Calculated properties

r²SCAN+rVV10 run on Cs2I2K2S (I4/mmm) finished: hole mass (in the ab plane) = 1.1 m_e
r²SCAN+rVV10 run on AgBr2ClNa2 (I4/mmm) finished: hole mass (in the ab plane) = 1.4 m_e, hole mass (along c) = 1.6 m_e
r2SCAN meta-GGA run on CsO6OsTe (Imma) finished: hole mass (along a) = 2.6 m_e, hole mass (along c) = 5.6 m_e, hole mass (along b) = 6.6 m_e
r2SCAN meta-GGA run on ordered Rb1.5K0.5CdH4 (P-3m1) finished: hole mass (in the ab plane) = 4.8 m_e, hole mass (along c) = 0.95 m_e